We ran ωB97X-D3(BJ) on an intermediate of the gas-phase ligand exchange VCl4 + AlH(CH3)2 → VHCl3 + Al(CH3)2Cl (doublet, with both the old and the new bonds) and found that its V–Cl distance (bond broken in the reaction) is 2.44 angstrom, its MBO of the V–Cl bond that breaks in the reaction is 0.59, its Al–H distance (bond broken in the reaction) is 1.77 angstrom, its MBO of the Al–H bond that breaks in the reaction is 0.29, its V–H distance (bond formed in the reaction) is 1.67 angstrom and its bond order (Mayer) of the V–H bond formed on going from reactants to products is 0.65.